Computed values

Crystal & Case & Method & Remark & Result \\
\hline
clean c-TaN(100) with a distorted structure & surface Ta atom (bonded to 5 N, and to Co of the adsorbate; 0.6 Å below the adsorbate-free surface's top heavy atom; one of 2 alike) beside intact adsorbed CoCp2, coverage 0.65 per nm² & PBEsol ΔSCF on r²SCAN+rVV10 geometries & its lab check passed, but had no case like this; the thin slab distorts; the surface is metastable, as it has a lower form; partly dissociated, with a bond stretched by over 18%; the slab is probably too thin, so it may be 0.4 eV off; its calibration, in a metal, may not carry over & core-level Ta 4f7/2 binding energy (from the Fermi level, calibrated to one measured line) 23.67 eV \\
clean Ta(110) & surface Ta atom (bonded to 10 Ta, and to Cl of the adsorbate; level with the adsorbate-free surface's top heavy atom; one of 4 alike) beside the adsorbed product of the step BCl3 → BCl2* + Cl*, coverage 0.81 per nm² & r²SCAN ΔSCF on r²SCAN+rVV10 geometries & its lab check passed, but had no case like this; the product may have lower forms & core-level Ta 4f7/2 binding energy (from the Fermi level, calibrated to one measured line) 22.03 eV; core-level Ta 4f7/2 binding-energy shift (relative to the substrate's own line) 0.46 eV; initial-state part of the Ta 4f7/2 shift (relative to the substrate's own line) 0.56 eV; final-state (screening) part of the Ta 4f7/2 shift (relative to the substrate's own line) -0.10 eV \\